| compound | system | method | remark | log10 of the rate constant from the adsorbed state in s⁻¹ at 250 °C |
|---|---|---|---|---|
| bare Cu(111) | reaction HfI4 → HfI3* + I* at a full inhibitor layer of butylphosphonic acid (bound by BuPO3H2 → PC4H10O3* + ½ H2; 5.4 per nm²), less one molecule per cell,, 1.48 nm² cell, gas at 10 Pa | transition-state theory on rev-vdW-DF2//r2SCAN+rVV10 | not checked against measurements; a lower path may exist; from a constrained structure, not a true saddle; the inhibitors move aside, over an unknown barrier; the reference layer relaxed to a lower form; the top may be a constrained point on the way into the layer; with estimated vibrations | -12.6 |
| amorphous HfO₂ film surface with an areal OH density of 6.7/nm² | reaction [C4H4N]* + Hf(NMe2)4 → NMe2* + [C4H4N]Hf(NMe2)3 (Hf(NMe2)4 = tetrakis(dimethylamido)hafnium) at a full inhibitor layer of pyrrole (bound by pyrrole + OH* → C4H4N* + H2O; 3.3 per nm²), less one molecule per cell,, 1.19 nm² cell, gas at 10 Pa | transition-state theory on HSE06-D3(BJ)//r2SCAN+rVV10 | not checked against measurements; from a constrained structure, not a true saddle; one patch of a glass that a learned potential made; the products lie above the transition state; with estimated vibrations | 0.0 |
| W(110) (clean surface) | reaction Hf(MeCp)2Me2 → Hf(MeCp)Me2* + MeCp* (Hf(MeCp)2Me2 = dimethylbis(methylcyclopentadienyl)hafnium) at a full inhibitor layer of acetylacetone (enol) (bound by Hacac → C5H7O2* + ½ H2; 2.7 per nm²), 1.48 nm² cell, gas at 10 Pa | transition-state theory on rev-vdW-DF2//r2SCAN+rVV10 | not checked against measurements; from a constrained structure, not a true saddle; the inhibitors move aside, over an unknown barrier; with estimated vibrations | -57.3 |